| compound | space group | functional | formation enthalpy [eV/atom] |
|---|---|---|---|
| NiPd4AlP | P4/mmm, tetragonal | r2SCAN meta-GGA | -0.59 |
| Ba3CaRh2O9 | C2/c, monoclinic | r2SCAN meta-GGA | -2.14 |
| C26H24CdF2N8O10 | P-1 | r2SCAN+rVV10 | -0.43 |
| PmO(OH) | P2_1/m, monoclinic | r2SCAN meta-GGA | -2.77 |